DFT results

We ran DFT-HSE06 on Cd4HgSe5 in R3m (at 8 GPa) and found that its volumetric strain is -11.34 %.
We ran PET-MAD-S 1.6+D3(BJ) (machine-learned potential) on Cs2 H4 Sr1 in I4/mmm, no. 139 and found that its VRH shear modulus G is 11.86 GPa, its polycrystalline Young's modulus (Hill) is 28.30 GPa, its elastic stiffness constant C11 is 39.76 GPa, its elastic stiffness constant C12 is 3.12 GPa, its elastic stiffness constant C13 is 5.14 GPa and its elastic stiffness constant C33 is 32.09 GPa.
We ran MS1 on In4As2PSb in I-4 and found that its enthalpy of formation is -0.20 eV atom⁻¹.
When Cu2 Fe1 Ga4 in I4/mmm, no. 139 is calculated with DFT-PBEsol, the N(E) within ~0.2 eV of EF is 0.457 states/eV per atom, the VRH shear modulus G is 58.28 GPa, the polycrystalline Young's modulus (Hill) is 151.8 GPa, the elastic stiffness constant C11 is 228.2 GPa, the elastic stiffness constant C12 is 51.14 GPa and the elastic stiffness constant C13 is 101.5 GPa.
When Nb2 Pb1 in I4/mmm, no. 139 is calculated with PBEsol+DMFT, the theoretical VBM–CBM gap is 0.00 eV.
We ran DFT (LDA) on O2 Te1 Y2 in I4/mmm, no. 139 (P = 5 GPa) and found that its atomic volume is 17.1 Å3/atom.
We ran MACE-MPA-0 (machine-learned potential) on Cu2 Li1 S3 Se1 V1 in Cm, no. 8 and found that its bulk modulus B0 is 24 GPa.
We ran DFT-PBEsol on Al1 In1 Mg1 Te4 in I-4, no. 82 (-1% axial strain in the [100] direction) and found that its lowest optical-branch frequency at the BZ center (negative for an imaginary mode) is 51.04 cm⁻¹, its mean high-frequency relative permittivity is 8.625 and its direction-averaged n(0) is 2.937.